First-principles data

Compound  Case  Method  Remark  EB(Cu 2p3/2) (EF = 0, calibrated to one experimental line) [eV]  Cu 2p3/2 core-level shift with respect to the substrate line [eV]
bare Cu(111)  surface Cu atom (bonded to 9 Cu, and to Mo of the adsorbate; 0.2 Å below the adsorbate-free surface's top heavy atom) beside the adsorbed product of the step MoF6 → MoF5* + F*, coverage 1.14 per nm²  RPBE ΔSCF on r2SCAN+rVV10 geometries  its lab check passed, but had no case like this; may be in another magnetic state; the product may have lower forms  932.66  -0.15